Formula & Symmetry & Method & Result \\
\hline
FeHfO$_3$ & Cmcm, no. 63 & r2SCAN+U & volumetric mass density 9.00 g/cm^3; signed distance to the hull of all other phases (positive above) 54 meV/atom \\
OsC3O3I3 & P-1 & r2SCAN+rVV10 & volume per atom 24.2 Å3/atom \\